Computed values

crystal	system	theory	remark	result
Li+Nb co-substituted rocksalt GaN (cation-site fractions: 4.17% Li, 4.17% Nb)	zero stress, one Ga$_{44}$Li$_2$Nb$_2$N$_{48}$ special quasirandom structure (SQS)	r²SCAN+rVV10	-	volume per cation site 18.88 Å³
reaction Ir(hfac)(CO)2* → Ir(CO)2* + hfac* on Ir(111) precovered with 6.2 CH3 per nm²	1.61 nm² cell, hfac: hexafluoroacetylacetonate	optB88-vdW//rev-vdW-DF2	the same calculation in rev-vdW-DF2 missed its lab check on clean surfaces' barriers; the barrier may be too high, as the path starts above the reactants' lowest state; the clean surface's value is doubtful	energy of the transition state less that on the clean surface, both relative to the gas 2.36 eV